r²SCAN predicts that monoclinic Mn₆WNb (Cm) has an enthalpy of formation of 0.09 eV per atom.

r2SCAN+rVV10 gives Si$_3$BN$_5$ (#148) an enthalpy of formation of -1.32 eV per atom.

r2SCAN+rVV10 predicts that IrTeF$_7$ (#5) has an enthalpy of formation of -1.84 eV per atom.

r²SCAN predicts that EuTiCr$_3$As$_5$ (#187) has an enthalpy of formation of -0.73 eV per atom.

r2SCANh gives Cs$_2$BiCu$_3$S$_4$ (#198) an enthalpy of formation of -0.70 eV per atom.

r²SCAN gives Cr3PoTe3 (Cm) an enthalpy of formation of -0.40 eV per atom.

HSE06 predicts that Nd2TiVO6 (P21/c) has an enthalpy of formation of -3.30 eV per atom.

r²SCAN gives W$_2$PoO$_8$ (#227) an enthalpy of formation of -1.83 eV per atom.

r²SCAN predicts that Au$_3$IrOF$_4$ (#1) has an enthalpy of formation of -0.93 eV per atom.

r2SCAN+rVV10 gives Cd13Br24 (P-3) an enthalpy of formation of -0.90 eV per atom.

r²SCAN gives Fe12BP5 (P-62m) an enthalpy of formation of -0.29 eV per atom.

r²SCAN predicts that Cd$_4$BeO$_5$ (#141) has an enthalpy of formation of -1.39 eV per atom.

r²SCAN gives LaNbO (P21/m) an enthalpy of formation of -1.98 eV per atom.

r²SCAN gives Ir2SiO6 (P4222) an enthalpy of formation of -1.34 eV per atom.

r2SCAN+rVV10 gives BNO$_4$ (#14) an enthalpy of formation of -1.16 eV per atom.

r²SCAN predicts that InAlO$_3$ (#12) has an enthalpy of formation of -2.54 eV per atom.